Computed values

Calculations on Sr2Zr3N5 [P21/m] with a learned potential, at 300 K with vibrations, on a structure that the potential relaxed and DFT didn't yield a finite-temperature volume V at 300 K (MLIP, vibrations included) of 13.99 A^3/atom.